Simulation summary

formula  space group  theory  result
VGaAl  #139  r²SCAN  vanadium 3d density of states at the Fermi energy per eV per vanadium atom 0.74; gallium 4s density of states at the Fermi energy per eV per gallium atom 0.019; gallium 4p density of states at the Fermi energy per eV per gallium atom 0.14; aluminum 3p density of states at the Fermi energy per eV per aluminum atom 0.11
Bi3InO6  R-3  r²SCAN  energy spacing of the two uppermost valence bands 0.00 eV
Pt5CuSi  P4/mmm  r²SCAN  heat of formation -0.37 eV/atom
C9H9N3O6RbS2V  P-1  r2SCAN+rVV10  heat of formation -0.49 eV/atom